| Crystal | System | Method | Remark | Intrinsic coercive field from the path's steepest slope (forward) [MV/cm] | Intrinsic coercive field from the path's steepest slope (backward) [MV/cm] |
|---|---|---|---|---|---|
| polar orthorhombic (Pca21) Hf0.5Zr0.5O2 with Er on 6.25% of the cation sites and compensating vacancies on 1.56% of the O sites | stress-free, one quasi-random Hf15Zr15Er2O63 cell, uniform polarization reversal with the polar and spacer layers swapping roles | r2SCAN+rVV10 | this method missed its lab check; real films switch at far lower fields | 10.5 | 9.3 |
| polar orthorhombic (Pca21) HfO2 | (111) film at +1% biaxial strain, uniform polarization reversal with oxygen crossing the cation planes, through Pbcm | r2SCAN | the same calculation in r2SCAN+rVV10 missed its lab check; real films switch at far lower fields | 18.7 | 18.7 |
| wurtzite Al0.67Sc0.33N with Ga on 8.33% of the cation sites | (0001) film at -1% biaxial strain, one quasi-random Al28Sc16Ga4N48 cell, uniform polarization reversal through the layered hexagonal structure | PBEsol | the same calculation in r2SCAN+rVV10 missed its lab check; real films switch at far lower fields | 23.9 | 24.1 |
| polar orthorhombic (Pca21) HfO2 with Ga on 12.5% of the cation sites and Ta on 12.5% of the cation sites | stress-free, one quasi-random Hf24Ga4Ta4O64 cell, uniform polarization reversal with the polar and spacer layers swapping roles | PBEsol | the same calculation in r2SCAN+rVV10 missed its lab check; real films switch at far lower fields | 12.4 | 8.5 |
| polar orthorhombic Hf0.5Zr0.5O2 (space group 29) with cation-site Mg at 3.12% and compensating O vacancies on 1.56% of the O sublattice | uniform cation-plane-crossing switching path through Pbcm (oxygen crosses), (001) film, ε_biax = +2%, one quasirandom Zr16Hf15MgO63 cell | r2SCAN+rVV10 | this method missed its lab check; real films switch at far lower fields | 15.1 | 15.2 |
| polar orthorhombic Hf0.5Zr0.5O2 (space group 29) with cation-site Gd at 6.25% and compensating O vacancies on 1.56% of the O sublattice | uniform cation-plane-crossing switching path through Pbcm (oxygen crosses), (001) film, ε_biax = 0%, one quasirandom Hf15Zr15Gd2O63 cell | r2SCAN+rVV10 | this method missed its lab check; real films switch at far lower fields | 17.0 | 16.1 |
| polar orthorhombic (Pca21) ZrO2 with Ca on 3.12% of the cation sites, compensating vacancies on 1.56% of the O sites and uncompensated vacancies on 1.56% of the O sites | stress-free, one quasi-random Zr31CaO62 cell, uniform polarization reversal through the tetragonal structure | r2SCAN+rVV10 | this method missed its lab check; real films switch at far lower fields | 7.8 | 5.6 |
| polar orthorhombic Hf0.5Zr0.5O2 (space group 29) with cation-site Zn at 6.25% and compensating O vacancies on 3.12% of the O sublattice | zero external stress, single Hf15Zr15Zn2O62 SQS cell, concerted ferroelectric switching via tetragonal geometry | PBEsol | the same calculation in r2SCAN+rVV10 missed its lab check; real films switch at far lower fields | 10.2 | 8.5 |
| polar orthorhombic ZrO2 (space group 29) with cation-site Al at 6.25% and compensating O vacancies on 1.56% of the O sublattice | uniform cation-plane-crossing switching path through Pbcm (oxygen crosses), (001) film, ε_biax = 0%, one quasirandom Zr30Al2O63 cell | PBEsol | the same calculation in r2SCAN+rVV10 missed its lab check; real films switch at far lower fields | 16.4 | 13.0 |
| polar orthorhombic ZrO2 (space group 29) with cation-site Sc at 6.25% and compensating O vacancies on 1.56% of the O sublattice | -1% biaxially strained (001) film, disorder represented by a single Zr30Sc2O63 SQS, concerted polarization flip along the tetragonal pathway | PBEsol | the same calculation in r2SCAN+rVV10 missed its lab check; real films switch at far lower fields | 8.2 | 7.7 |
| polar orthorhombic (Pca21) Hf0.5Zr0.5O2 with Ga on 6.25% of the cation sites and F on 3.12% of the anion sites | stress-free, one quasi-random Hf15Zr15Ga2O62F2 cell, uniform polarization reversal through the tetragonal structure | r2SCAN+rVV10 | this method missed its lab check; the tetragonal structure is distorted; real films switch at far lower fields | 12.7 | 8.9 |
| polar orthorhombic HfO2 (space group 29) with cation-site Al at 6.25% and compensating O vacancies on 1.56% of the O sublattice | uniform cation-plane-crossing switching path through Pbcm (oxygen crosses), (111) film, ε_biax = 0%, one quasirandom Hf30Al2O63 cell | PBEsol | the same calculation in r2SCAN+rVV10 missed its lab check; real films switch at far lower fields | 18.9 | 17.3 |